Crystal; Space group; System; Theory; Remark; Calculated band gap [eV]; observed
Mn5Fe; Cm; +0.8% biaxial strain in the (100) plane; HSE06 hybrid DFT; -; 0.00; -
ordered Ga₀.₇₅Al₀.₂₅Se₀.₅S₀.₅; P3m1, trigonal; +2.4% uniaxial strain along [1-100], other dimensions held; DFT-LDA; -; 1.18; -
NiAl; P2₁3, cubic; -; WC; -; 0.00; NiAl (CsCl structure, Pm-3m): band gap = 0 eV (metallic, no gap)
FrCsAu₆Se₄; C2/m, monoclinic; +0.8% biaxial strain in the (010) plane; HSE06 hybrid DFT; -; 2.96; -
MoCoSi; Pnma; -; HSE06 hybrid DFT; -; 0.00; -
Zr₂TiS₆; P-31c, trigonal; -; DFT-LDA; -; 0.41; -
CuAl8; I4/mmm; -; r2SCAN meta-GGA; -; 0.00; -
C₇H₆N₂; P2₁, monoclinic; -; sX-LDA; -; 3.91; -
BaLa₂O₄; Cmcm, orthorhombic; -; vdW-DF2; -; 2.80; -
WFe₂Ni; P4/mmm, tetragonal; -; DFT (PBEsol); -; 0.00; -
HfTa₂C; Amm2, orthorhombic; -; r2SCAN meta-GGA; -; 0.00; -
In5GaSe6; Cm; -1% biaxial strain in the (001) plane; HSE06+D3; -; 1.48; -
ordered Al₀.₇₅Ga₀.₂₅GeSe; Pm, monoclinic; -; DD-r2SCANH; -; 1.56; -
Hg4Se3Te; R3m; +2% biaxial strain in the (0001) plane; rSCAN; -; 0.00; -
AlSiSb; P3m1, trigonal; -1.5% biaxial strain in the (11-20) plane; M06-2X; -; 2.43; -
Nb₂GeSe₂; R-3m, rhombohedral; -; r2SCAN meta-GGA; -; 0.00; -
CaLaIrZn; Amm2; -0.75% uniaxial strain along [001]; HSE06 hybrid DFT; -; 0.00; -
MoS2; P-6m2; +1.5% biaxial strain in the (0001) plane; DD-RSH-CAM; -; 1.48; -
ZrV₂O₆; Cm, monoclinic; spins up-up-down; r2SCAN-L; -; 0.00; -
SiO2; Cc; -; GW (G0W0 from PBE); -; 8.59; SiO2 (quartz, P3121): band gap = 9.0 eV (approximate)
RaVF₆; R-3m, rhombohedral; -; LMBJ; -; 3.01; -
Ga3AlN4; P3m1; +1.6% uniaxial strain along [0001], other dimensions held; HSE06@PBE; -; 3.39; Al0.25Ga0.75N (alloy, amorphous): optical gap = 4.1 eV (film, from transmission cutoff near 300 nm, UV-visible transmission)
CuAu₅Ga₂Bi₂; P3m1, trigonal; -; r2SCAN meta-GGA; -; 0.00; -
In₅BP₃Sb₃; P3m1, trigonal; -; HSEsol; -; 0.00; -
Mn₄HgO₅; I4/m, tetragonal; no spin; HSE06 hybrid DFT; -; 0.00; -
CsMnCl3; Pm-3m; -3% biaxial strain in the (001) plane; HSE06 hybrid DFT; -; 5.51; -
Li₉NSe₃; Pm-3m, cubic; -; HSE06 hybrid DFT; -; 3.22; -
CuNiPt2; P-1; -; HSE06 hybrid DFT; -; 0.00; -
CdMnSn; P4/nmm; -; HSE06 hybrid DFT; not the ground state; 0.00; -
RhSi2; Fm-3m; -; rSCAN; -; 0.00; -
SnGe₁₀C₃; Imm2, orthorhombic; -; DFT (PBEsol); -; 0.00; -
BaAl₂SnO₆; P4/mmm, tetragonal; -; MS-PBEl; -; 0.00; -